Simulation summary

DFT-r2SCAN gives a neutral Ga-on-As antisite in Ga2NAs in R3m (28-atom cell) an electronic DOS in a window of about ±0.4 eV centered on the Fermi energy of 0.157 states/eV per atom.
DFT-r2SCAN predicts that a neutral Ni vacancy (next to 2 Ni, 3 Sb and 3 Sn) in Ni3Sn2Sb2 in P1 (35-atom cell) has an electronic DOS in a window of about ±0.4 eV centered on the Fermi energy of 0.408 states/eV per atom.
DFT-r2SCAN predicts that a neutral iridium-site vacancy (site 1 of 2) in MgIr<sub>3</sub> in I4/mmm (supercell of 32 atoms) has an electronic DOS in a window of about ±0.4 eV centered on the Fermi energy of 0.731 states/eV per atom.
SOGGA gives a neutral aluminum-site vacancy in La<sub>5</sub>GaAl<sub>2</sub> in I4/mcm (supercell of 32 atoms) an electronic DOS in a window of about ±0.4 eV centered on the Fermi energy of 1.187 states/eV per atom.
DFT-r2SCAN gives Ti<sub>2</sub>NbRuAl<sub>4</sub> in Pmmm an electronic DOS in a window of about ±0.4 eV centered on the Fermi energy of 0.605 states/eV per atom.
HISS predicts that Ti<sub>2</sub>WCuAl<sub>8</sub> in Amm2 has an electronic DOS in a window of about ±0.4 eV centered on the Fermi energy of 0.302 states/eV per atom.
AM05 gives a neutral nitrogen interstitial in Li<sub>2</sub>IrSi<sub>3</sub> in P6<sub>3</sub>/mmc (supercell of 36 atoms) an electronic DOS in a window of about ±0.4 eV centered on the Fermi energy of 0.271 states/eV per atom.
DFT-PBEsol predicts that 211 MAX phase Nb<sub>2</sub>AlC has an electronic DOS in a window of about ±0.4 eV centered on the Fermi energy of 0.356 states/eV per atom.